Computed values

compound, symmetry, system, measured, functional, result
NaSmS2, P4/mmm, "-2.4% biaxial strain in the (001) plane, other dimensions held", -, PET-OMat-S (machine-learned potential), E_strained − E_unstrained 11.63 meV/atom; average in-plane stress (tensile positive) -3.618 GPa
Be12Ta, I4/mmm, "+4.5% biaxial strain in the (100) plane, other dimensions held", -, CHGNet 0.3.0 (machine-learned potential), E_strained − E_unstrained 23.15 meV/atom; average in-plane stress (tensile positive) 8.726 GPa
bcc Fe, Im-3m, -, "shear modulus 81.6 GPa (293 K, soft), Young's modulus 210 GPa (α, 293 K), C11 237 GPa (bcc, 250 K)", DFT-PBEsol, DOS within ~0.2 eV of E_F 0.948 states/eV per atom; average electron speed at the Fermi level 4.158 10⁵ m/s; degree of spin polarisation around E_F 45.09 %; Voigt–Reuss–Hill shear modulus 98.95 GPa; polycrystalline Young's modulus (Hill) 257.8 GPa; elastic constant C11 313.6 GPa
InGaPSb, P3m1, "+2.4% biaxial strain in the (0001) plane, other dimensions held", -, DFT-PBEsol, average nearest-neighbour interatomic distance 2.515 Å; minimum distance from Sb to its nearest neighbors 2.663 Å; largest Sb–ligand distance in the first coordination shell 2.848 Å